Calculated properties

According to r2SCAN+D3(BJ)-ATM+SOC, SnPt3S8 in P-3m1 has a ΔH$_{f}$ of -0.55 eV per atom.

At the mBEEF level, Y$_{3}$Cu$_{3}$AlIn$_{2}$ in No. 38 (remark: doubtful: it includes the strain energy of another functional's geometry) shows a ΔH$_{f}$ of -0.54 eV per atom.

At the OFR2 level, La$_{3}$PdPtGe$_{2}$ in No. 15 (remark: doubtful: it includes the strain energy of another functional's geometry) shows a ΔH$_{f}$ of -0.97 eV per atom.

At the SOGGA level, BaMg$_{5}$Al$_{2}$ in No. 71 shows a ΔH$_{f}$ of -0.06 eV per atom.

According to PET-OMat-S (machine-learned potential), CaLa$_{3}$Pt$_{2}$ in No. 26 has a ΔH$_{f}$ of -0.80 eV per atom.

At the mBEEF level, LaSc$_{2}$Al$_{3}$ in No. 123 (remark: doubtful: it includes the strain energy of another functional's geometry) shows a ΔH$_{f}$ of -0.43 eV per atom.

At the PBEsol level, LaScP$_{2}$ in No. 166 shows a ΔH$_{f}$ of -1.50 eV per atom.

According to rev-vdW-DF2, a sheet of Hf$_{3}$TaSe$_{8}$ in No. 10 (number of layers: 1) has a ΔH$_{f}$ of -1.16 eV per atom.

At the PBEsol level, Y2CuAl3 in P3m1 shows a ΔH$_{f}$ of -0.45 eV per atom.

According to TM, LaFeAl$_{4}$ in No. 51 (remark: doubtful: it includes the strain energy of another functional's geometry) has a ΔH$_{f}$ of -0.40 eV per atom.

At the PET-OMat-S (machine-learned potential) level, Y$_{3}$PdZn$_{3}$Ge$_{2}$ in No. 189 shows a ΔH$_{f}$ of -0.75 eV per atom.

At the LAK level, RbSrSb in No. 129 (remark: doubtful: it includes the strain energy of another functional's geometry) shows a ΔH$_{f}$ of -0.87 eV per atom.